Computed values

| Formula | Space group | Functional | Bulk modulus [GPa] |
|---|---|---|---|
| In5P2Sb3 | Immm | DFT-PBEsol | 63 |
| Heusler SnPd₂Hf | Fm3̄m | MACE-MPA-0 (machine-learned potential) | 146 |
| CaSrS₄ | P4/nbm | DFT-PBEsol | 58 |
| Ge13Si | R3 | DFT-PBEsol | 70 |
| Ga₄In₄SeSTe₆ | Pm | PET-MAD-S 1.6 (machine-learned potential) | 38 |
| MnSn₂Te₄ | C2/m | DFT-PBEsol | 37 |
| AuScBaSe₃ | P2₁/m | DFT-PBEsol | 50 |
| AlIrO₄ | Cmmm | MACE-MPA-0 (machine-learned potential) | 173 |
| Al₂Cu₄Sr₃ | C2/m | DFT-PBEsol | 50 |
| AuLa₄Br₅ | C2/m | DFT-PBEsol | 20 |
| Sc₂PBi | R3m | PET-OMAD-S (machine-learned potential) | 78 |
| AgCuNaPS₄ | I4̄ | PET-OMat-S (machine-learned potential) | 49 |